DFT results

## Rh3Ge2 in P-3m1, neutral vacancy on the Ge sublattice, 30-atom cell
SG4 results
remark: doubtful
density of states within about 0.4 eV of the Fermi level: 0.472 states/eV per atom